Simulation summary

When PN2F5 (space group P1) is calculated with r2SCAN+D3(BJ), the E_f is -2.08 eV per atom. We ran DSH on C3H6N8 (space group P-1) (at 1 GPa) and found that its calculated bandgap is 6.91 eV. When YV2O6 (space group C2/m, monoclinic) is calculated with SevenNet-0 (machine-learned potential) (remark: doubtful: it relaxed to a cell whose proportions differ from the given one's by over 8%), the bulk modulus K is 103 GPa. We ran DFT-PBEsol on GaBN2 (space group P3m1) (+1% biaxial strain in the (0001) plane) and found that its lattice constant a is 2.902 angstrom, its cell length c is 4.769 angstrom, its density ρ is 5.182 g/cm³, its mean nearest-neighbor separation is 1.657 angstrom, its minimum first-shell distance around N is 1.505 angstrom and its distance from nitrogen to the furthest atom in its first coordination sphere is 1.926 angstrom. When Ir2Ni (space group P-3m1, trigonal) is calculated with DFT-PBEsol, the density of states N(E) averaged over approximately E_F ± 0.2 eV is 1.307 states/eV per atom and the avg. Fermi velocity v_F is 3.904 10⁵ m/s. We ran EAM (force field) on PtPdNi5 (space group Imm2, orthorhombic) (remark: without LO-TO splitting) and found that its highest optical phonon frequency at Γ is 292 cm^-1. We ran TASK on SrMgLa2O5 (space group Immm, orthorhombic) (remark: doubtful) and found that its average electron effective mass is 1.15 m_0. When Ni2C (space group Pnnm, orthorhombic) is calculated with DFT (LDA), the density of states N(E) averaged over approximately E_F ± 0.2 eV is 0.238 states/eV per atom. When TeSeO4 (space group Ima2, orthorhombic) is calculated with HSE06+BSE, the lowest direct exciton binding energy is 0.588 eV, the first bright exciton energy E_X is 3.671 eV and the refractive index n at 589 nm with electron-hole interaction is 2.318. When LiZn2SbSe4 (space group I-42m, tetragonal) is calculated with MACE-MPA-0 (machine-learned potential) (remark: without LO-TO splitting), the highest optical phonon frequency at Γ is 340 cm^-1. When H3CdSI3 (space group P1) is calculated with PET-MAD-S 1.6+D3(BJ) (machine-learned potential), the E_f is -0.46 eV per atom. When Hf4BP3 (space group Pm-3m, cubic) (at 4.5 GPa) is calculated with LDA (VWN), the density of states N(E) averaged over approximately E_F ± 0.2 eV is 0.359 states/eV per atom.